Calculated properties

According to r²SCAN, the H_i defect in ZnIr2Ru3Si4 in C2/m (remark: in a cell of 20 atoms) has a binding energy of one added H atom of -1.53 eV and a volume that one added H atom takes up of 6.5 Å³.
At the r²SCAN level, Te20O41 in P1 shows a formation energy of -1.03 eV/atom.
According to r²SCAN, the (211) surface of TiNiCu2 in Pmmn (no spin) has a surface energy of 2.10 J/m2.
According to r2SCAN+D4, CuYI4 in C2/m has a formation energy of -1.12 eV/atom.
According to r2SCAN+rVV10, ZnKAs in P4/nmm has a density of 4.20 g/cm³, an energy above competing phases of 29 meV/atom and a cohesive energy of 2.45 eV/atom.
According to r²SCAN, B11 CuTi has a computed band gap of 0.00 eV.
According to r²SCAN, In3GeO6 in Cmc21 has a formation energy of -1.67 eV/atom.
At the r²SCAN level, Sn8Ti13N7 in R-3m shows a formation energy of -1.09 eV/atom.
According to HSE, Al5GaO9 in Cc has a computed least direct gap of 7.21 eV and a computed band gap with spin-orbit coupling of 7.16 eV.
At the r2SCAN+rVV10 level, ordered PdTe1.5S0.5 in P63/mmc (spin-paired calculation) shows a volume of 22.8 Å³/atom.
According to r²SCAN, pyrochlore neodymium zirconium oxide (remark: 4f levels left out) has a computed band gap of 4.09 eV.
According to HSE, W3HfNiO12 in P213 has a computed least direct gap of 5.19 eV, a density of 5.06 g/cm³ and an energy above competing phases of 0 meV/atom.
According to r²SCAN, sodium metaphosphate in P-1 has a magnetic moment of 0.00 μB/atom.
At the r²SCAN level, Hf6La2BaN9 in C2/m shows a bulk modulus of 190 GPa.
According to HSE, Hf3TiGe7TcF32 in Cm has a computed least direct gap of 3.11 eV.
At the r²SCAN level, LiSr2Zn2GaN4 in P21/m shows a bulk modulus of 110 GPa.
According to r2SCAN+rVV10, Ca2Mg2RuO2 in I4/mmm has a surface energy of the lowest termination of the easiest face of 0.91 J/m².
At the r²SCAN level, Ga2MgGeP4 in I-42m shows a shear modulus of 45 GPa and a Young's modulus of 114 GPa.
According to r²SCAN, Si8C6O7 in P-31m has a density of 2.63 g/cm³, an energy above competing phases of 230 meV/atom and a cohesive energy of 6.29 eV/atom.
At the r²SCAN level, Fe2LaGe2 in I4/mmm shows a magnetic moment of 1.09 μB/atom.
According to r²SCAN, Ga5InPt3 in Imm2 has a shear modulus of 25 GPa and a Young's modulus of 70 GPa.
At the r2SCAN+rVV10 level, NaLiMgSn2Se4 in R3m shows a formation energy of -0.96 eV/atom.
At the r²SCAN level, Sc2Mg5O8 in Immm shows a computed least direct gap of 4.55 eV.
According to r²SCAN, Al2NiMn in I4/mmm has a density of 5.46 g/cm³, an energy above competing phases of 82 meV/atom, a cohesive energy of 4.18 eV/atom and a states at Fermi level of 0.56 per eV per atom.